Relaxed structures from a DFT study of these cases:
- MoO2Cl2 adsorbed on a full inhibitor layer of bis(dimethylamino)dimethylsilane (bound by SiMe2(NMe2)2 + H* → SiC4H12N* + C2H7N; 2.0 per nm²) on amorphous MoO3 with 4.1 OH per nm² (a model of molybdenum's native oxide)
- the reaction O-H* + MoO2Cl2 → O-MoO2Cl* + HCl at a full inhibitor layer of bis(dimethylamino)dimethylsilane (bound by SiMe2(NMe2)2 + H* → SiC4H12N* + C2H7N; 2.0 per nm²) on amorphous MoO3 with 4.1 OH per nm² (a model of molybdenum's native oxide)
- the reaction O-[C4H12NSi]* + MoO2Cl2 → O-MoOCl2(O[C4H12NSi])* at a full inhibitor layer of bis(dimethylamino)dimethylsilane (bound by SiMe2(NMe2)2 + H* → SiC4H12N* + C2H7N; 2.0 per nm²) on amorphous MoO3 with 4.1 OH per nm² (a model of molybdenum's native oxide)
- MoO2Cl2 adsorbed on a full inhibitor layer of bis(dimethylamino)dimethylsilane (bound by SiMe2(NMe2)2 + H* → SiC4H12N* + C2H7N; 2.0 per nm²), less one molecule per cell, on amorphous MoO3 with 4.1 OH per nm² (a model of molybdenum's native oxide)
- the reaction O-H* + MoO2Cl2 → O-MoO2Cl* + HCl at a full inhibitor layer of bis(dimethylamino)dimethylsilane (bound by SiMe2(NMe2)2 + H* → SiC4H12N* + C2H7N; 2.0 per nm²), less one molecule per cell, on amorphous MoO3 with 4.1 OH per nm² (a model of molybdenum's native oxide)
- the reaction O-[C4H12NSi]* + MoO2Cl2 → O-MoO2Cl* + [C4H12NSi]Cl at a full inhibitor layer of bis(dimethylamino)dimethylsilane (bound by SiMe2(NMe2)2 + H* → SiC4H12N* + C2H7N; 2.0 per nm²), less one molecule per cell, on amorphous MoO3 with 4.1 OH per nm² (a model of molybdenum's native oxide)

They can include metastable forms and reference structures, such as a clean host or a free molecule. Learned potentials proposed many of the starting structures, and made any amorphous part.

A slab (C8H28Mo24N2O75Si2), relaxed in r2SCAN+rVV10 with the first 43 atoms held:
139
Lattice="13 0 0 -6.5 11.2583 0 0 0 30" pbc="T T F"
O -2.151 4.494 6
O -0.95 9.185 7.229
O 8.567 1.091 7.396
Mo -2.117 4.834 7.626
O -1.539 6.527 7.747
O 6.435 5.624 7.984
O 9.152 5.327 8.115
O -0.499 4.087 8.322
O 10.257 3.019 8.43
O 5.813 8.746 8.506
O 2.169 2.164 8.592
O 3.189 4.625 8.637
Mo -1.074 8.255 8.609
O 0.763 7.199 8.722
Mo 8.963 1.84 8.828
O 2.924 8.847 8.979
O 7.749 3.328 9.081
Mo 7.602 5.463 9.164
O -2.623 8.65 9.317
O 4.824 2.537 9.488
Mo 2.947 3.269 9.6
O 0.022 9.267 9.84
O 9.829 0.616 9.915
O -0.38 1.605 9.937
O 7.693 7.056 9.885
Mo 1.635 8.255 9.87
Mo -0.291 3.282 9.985
O -5.095 9.765 10.029
O 7.378 1.193 10.089
Mo 6.277 8.704 10.109
O -2.503 11.09 10.23
Mo 6.331 2.698 10.397
O 1.331 3.843 10.587
O 6.424 4.612 10.554
O -1.199 6.78 10.633
O 5.244 7.024 10.683
O 5.21 9.742 10.908
Mo -3.538 9.984 10.949
O 9.081 5.018 10.977
O -1.529 3.874 11.064
O 2.178 7.141 11.236
O 3.85 4.557 11.278
O 2.118 9.838 11.312
O 3.025 2.053 11.468
Mo 9.022 0.257 11.622
O 9.057 2.452 11.714
Mo 4.899 5.766 11.883
O -2.703 8.596 11.98
O 5.971 2.442 12.057
Mo 9.645 4.046 12.303
Mo -1.507 7.233 12.256
O 7.227 8.257 12.32
O -4.086 10.893 12.356
O 10.328 0.212 12.657
O 0.169 7.73 12.763
O 7.528 0.503 12.854
O -2.154 5.761 12.944
Mo 2.716 1.679 13.141
O 0.832 2.009 13.065
O 6.112 5.093 13.054
O 3.924 6.683 13.078
Mo 1.96 7.087 13.205
O 11.059 3.119 13.52
O 4.571 0.731 13.607
O 8.562 4.415 13.613
O 3.297 3.054 13.915
O 1.509 5.608 13.865
Mo 6.277 1.185 13.978
Mo 7.162 8.386 14.052
Mo -0.537 2.343 14.3
O -1.804 8.036 14.427
O 2.222 8.237 14.454
O 5.85 9.459 14.51
O 6.562 2.879 14.634
O 6.958 6.755 14.761
O -4.33 9.001 14.758
O 2.166 0.689 14.921
Mo 6.655 4.77 14.891
H 2.964 9.573 14.906
H -2.192 10.722 15.018
O 11.952 0.886 15.12
O 3.424 10.392 15.242
O 6.578 0.281 15.36
O 0.073 3.391 15.475
O 5.179 4.939 15.639
Mo -2.591 8.259 15.941
O -2.446 10.34 15.879
O -3.519 6.815 16.212
O 7.818 4.792 16.3
Mo 4.948 10.328 16.255
H 1.821 5.562 16.416
Mo -4.342 11.013 16.445
H 1.326 9.287 16.486
O -6.09 10.627 16.686
H 9.74 2.824 16.817
H 2.439 7.186 16.776
O 4.858 8.787 16.902
H -1.536 3.099 17.105
C 2.072 6.263 17.22
O -1.291 8.002 17.195
O -3.879 9.229 17.358
O 10.88 0.113 17.632
O 2.53 0.866 17.642
C 10.509 2.908 17.592
H -4.642 8.686 17.65
C 1.143 9.391 17.556
H 0.617 10.336 17.7
H 2.887 5.824 17.807
H 0.128 4.57 17.902
Mo 8.327 5.79 17.897
O 7.39 7.206 18.031
N 0.921 6.514 18.079
H 2.106 9.444 18.067
H 10.294 3.77 18.227
Si 0.116 8.001 18.189
H -2.402 6.714 18.26
H 0.183 2.128 18.459
H 8.111 1.075 18.619
Si 10.525 1.404 18.665
C 0.418 5.289 18.677
O -2.99 6.077 18.699
O 7.715 4.701 19.028
H 1.197 4.82 19.29
H -0.449 5.477 19.31
C 8.865 1.066 19.408
H 0.71 0.799 19.494
C 0.12 1.724 19.471
H 8.808 0.104 19.917
N 11.74 1.488 19.857
C -0.605 8.288 19.874
H -1.206 9.201 19.868
H 8.605 1.856 20.116
H 0.596 2.44 20.15
H -1.248 7.475 20.216
H 0.195 8.411 20.608
C 11.625 0.895 21.174
H 5.627 11.178 21.231
H 10.58 0.762 21.451
H 12.089 1.549 21.921

A slab (C8Cl2H28Mo25N2O77Si2), relaxed in r2SCAN+rVV10 with the first 43 atoms held:
144
Lattice="13 0 0 -6.5 11.2583 0 0 0 30" pbc="T T F"
O -2.151 4.494 6
O -0.95 9.185 7.229
O 8.567 1.091 7.396
Mo -2.117 4.834 7.626
O -1.539 6.527 7.747
O 6.435 5.624 7.984
O 9.152 5.327 8.115
O -0.499 4.087 8.322
O 10.257 3.019 8.43
O 5.813 8.746 8.506
O 2.169 2.164 8.592
O 3.189 4.625 8.637
Mo -1.074 8.255 8.609
O 0.763 7.199 8.722
Mo 8.963 1.84 8.828
O 2.924 8.847 8.979
O 7.749 3.328 9.081
Mo 7.602 5.463 9.164
O -2.623 8.65 9.317
O 4.824 2.537 9.488
Mo 2.947 3.269 9.6
O 0.022 9.267 9.84
O 9.829 0.616 9.915
O -0.38 1.605 9.937
O 7.693 7.056 9.885
Mo 1.635 8.255 9.87
Mo -0.291 3.282 9.985
O -5.095 9.765 10.029
O 7.378 1.193 10.089
Mo 6.277 8.704 10.109
O -2.503 11.09 10.23
Mo 6.331 2.698 10.397
O 1.331 3.843 10.587
O 6.424 4.612 10.554
O -1.199 6.78 10.633
O 5.244 7.024 10.683
O 5.21 9.742 10.908
Mo -3.538 9.984 10.949
O 9.081 5.018 10.977
O -1.529 3.874 11.064
O 2.178 7.141 11.236
O 3.85 4.557 11.278
O 2.118 9.838 11.312
O 2.981 2.058 11.466
Mo 9.034 0.255 11.627
O 9.065 2.442 11.704
Mo 4.899 5.765 11.883
O -2.688 8.599 11.999
O 6.002 2.469 12.064
Mo 9.642 4.041 12.301
Mo -1.507 7.226 12.259
O 7.261 8.251 12.327
O -4.112 10.892 12.341
O 10.327 0.193 12.678
O 0.167 7.746 12.762
O 7.551 0.513 12.879
O -2.154 5.743 12.931
O 6.111 5.083 13.053
O 3.928 6.683 13.075
Mo 2.72 1.686 13.15
O 0.844 2.013 13.186
Mo 1.97 7.136 13.203
O 4.594 0.764 13.427
O 11.039 3.091 13.522
O 8.555 4.389 13.614
Mo 6.24 1.183 13.931
O 3.33 3.057 13.91
O 1.525 5.688 13.933
Mo 7.223 8.375 14.06
Mo -0.569 2.365 14.369
O 2.282 8.339 14.386
O -1.781 7.911 14.486
O 5.925 9.47 14.518
O 6.528 2.854 14.646
O 6.991 6.743 14.766
O -4.249 8.967 14.752
O 2.377 0.641 14.934
Mo 6.641 4.756 14.888
H 3.001 9.635 15.051
O 11.954 0.901 15.193
O 6.397 0.214 15.324
O 3.484 10.414 15.44
O -0.046 3.451 15.55
O 5.161 4.951 15.621
H -1.535 10.64 15.681
Mo -2.586 8.127 15.99
O -2.297 10.17 16.085
O -3.58 6.714 16.218
H 1.044 8.973 16.166
O 7.785 4.727 16.313
Mo 5.091 10.286 16.317
H 1.928 5.224 16.422
Mo -4.177 10.962 16.454
H 2.423 6.918 16.576
O -5.941 10.623 16.622
O 5.021 8.724 16.911
C 2.141 6.026 17.134
H 8.17 0.857 17.232
H 10.251 1.965 17.216
C 1.085 9.117 17.246
O -1.327 7.73 17.258
O -3.893 9.12 17.364
H 2.131 9.174 17.547
H 0.612 10.073 17.468
H -4.704 8.647 17.639
O 2.692 0.811 17.651
H 3.001 5.724 17.744
O 11.235 0.009 17.802
H 7.53 2.426 17.766
H -1.437 2.967 17.851
H 9.907 3.581 17.851
Mo 8.306 5.736 17.908
C 10.518 2.685 17.982
H 0.365 4.277 18.022
N 0.989 6.285 17.987
C 7.707 1.391 18.063
O 7.333 7.116 18.075
Si 0.18 7.767 18.102
H 6.735 0.932 18.259
H -2.404 6.661 18.292
C 0.567 5.102 18.715
O -3.013 6.017 18.703
O 7.738 4.591 19.024
O 0.229 1.449 19.259
N 10.321 2.125 19.343
H -0.341 5.3 19.286
H 1.347 4.767 19.409
Mo 12.026 0.326 19.594
Si 8.736 1.343 19.594
O 6.29 10.08 19.642
C -0.389 8.136 19.828
H -0.974 9.06 19.84
Cl 2.729 10.577 19.956
H 10.028 4.084 20.13
H -1.312 3.462 20.232
H -1.018 7.347 20.244
C 10.634 3.199 20.327
H 0.468 8.266 20.491
C 7.893 1.922 21.126
H 7.67 2.988 21.06
H 6.95 1.382 21.235
H 10.46 2.851 21.339
Cl 11.674 0.595 21.861
H 8.493 1.731 22.016
